{"compound": "monoclinic Bi5SbS3Te6", "space_group": "Cm, #8", "system": "isolated sheet, 1 ML", "method": "LDA", "remark": "doubtful", "EA [eV]": 4.66}
{"compound": "monoclinic gallium(I) chloride", "space_group": "C2/m, #12", "system": "isolated sheet, 4L", "method": "LDA", "EA [eV]": 4.44}
{"compound": "tetragonal cerium disulfide", "space_group": "P4/nmm, #129", "system": "(100) slab, 8.0 Å thin film", "method": "HSE06", "remark": "doubtful: this k-mesh is coarse for a metal", "EA [eV]": 5.88}
{"compound": "monoclinic Al2PN", "space_group": "Cm, #8", "system": "(010) slab, 5.2 Å thin film", "method": "PBEsol", "EA [eV]": 3.85}